Calculated properties

Ag, (0001) film, about 14 Å thick | r2SCAN | work function: 4.38 eV
Ti₂N₂FBr (No. 25) | PBE+D3(BJ) | theoretical band gap: 0.60 eV
Sb₂Se₂Te (No. 160), two-dimensional crystal, 1 layer | PBE (remark: doubtful) | ionization potential: 4.74 eV
WP2 (C2/m), (100) surface, 7.4 Å film | rev-vdW-DF2 | density of states within about 0.2 eV of the Fermi level: 0.557 states/eV per atom
Ge₃Si₅ (No. 38), neutral Ge-site vacancy (VGe) (site 2 of 2), 32-atom cell, Si-rich | PET-OMat-S (machine-learned potential) | formation energy: 2.81 eV
Nb₃TaO₁₀ (No. 6) | HSE06@PBE | theoretical band gap: 4.47 eV
Ti₃ZrN₄ (No. 166) | PBE | density of states within about 0.2 eV of the Fermi level: 0.410 states/eV per atom
Ag3Cu3Sn2 (Pmm2), Cd substituting for Ag (site 1 of 2), under -0.75% of biaxial strain in the (100) plane (on the ordered crystal's own axes), 16.7% Cd | LDA | density of states within about 0.4 eV of the Fermi level: 0.247 states/eV per atom
cesium iodide (CsI) (No. 225) | PET-OMat-S (machine-learned potential) | longitudinal speed of sound in a polycrystal: 1.898 km/s | transverse speed of sound in a polycrystal: 1.023 km/s | elastic Debye temperature: 86.46 K [observed: CsI (CsCl type, Pm-3m): longitudinal speed of sound 2.225 km/s (286 K, Hill average from single-crystal constants, ultrasonic pulse), transverse speed of sound 1.276 km/s (286 K, Hill average from single-crystal constants, ultrasonic pulse), Debye temperature 120 K (calorimetric)]
GaLuO₃ (No. 161) | MACE-MPA-0 (machine-learned potential) | volume: 11.6 Å³ per atom
SnGe3Si2N8 (R3m) | PBEsol | theoretical widest gap near the Fermi level: 2.027 eV | theoretical gap between filled and empty levels: 2.027 eV
MoWS₃Te (No. 156), Se substitutional on S (SeS) (site 5 of 6), 1 in 18 | LDA (remark: doubtful: it includes the strain energy of another functional's geometry) | substitution energy: 0.44 eV